First-principles data

optB88-vdW run on intermetallic MnFeInGa (Pmmm, no. 47), under biaxial strain of -1% in the (010) plane finished: magnetic moment = 1.17 μB/atom
PBEsol run on CaCuF6 (calcium copper fluoride) (R-3, no. 148), under biaxial strain of +1.6% in the (0001) plane finished: magnetic moment = 0.12 μB/atom
PBEsol+SOC run on intermetallic Ni7Cu (Fm-3m, no. 225) finished: magnetic moment = 0.48 μB/atom
AM05+SOC run on ordered Zr0.5Ti0.5Fe2 (F-43m, no. 216) (remark: doubtful) finished: magnetic moment = 1.04 μB/atom
r2SCAN+SOC run on CrHfAs2 (chromium hafnium arsenide) (P-3m1, no. 164), (0001) in-plane biaxial strain of +2%, no out-of-plane cell relaxation finished: magnetic moment = 0.00 μB/atom
r2SCAN+rVV10 run on WVSe3Te (P3m1, no. 156), cell parameters taken from WMoSe3Te finished: magnetic moment = 0.17 μB/atom
PBEsol run on Na2MnSnS4 (sodium manganese tin sulfide) (I-4, no. 82), under biaxial strain of +2% in the (001) plane (remark: doubtful: it relaxed to a cell whose proportions differ from the given one's by over 8%) finished: magnetic moment = 0.00 μB/atom
r2SCAN run on CaVNiSb2 (F222) finished: magnetic moment = 0.35 μB/atom
PBEsol+SOC run on intermetallic CoPtAl2 (P2_1, no. 4) finished: magnetic moment = 0.16 μB/atom
N12 run on intermetallic Ir2CoNi (C2/m, no. 12) finished: magnetic moment = 0.50 μB/atom
TASK run on Hg2CuTi-type Ti2CoSi finished: magnetic moment = 0.75 μB/atom
rMS-RPBEl run on MoVS4 (molybdenum vanadium sulfide) (P-6m2, no. 187) finished: magnetic moment = 0.16 μB/atom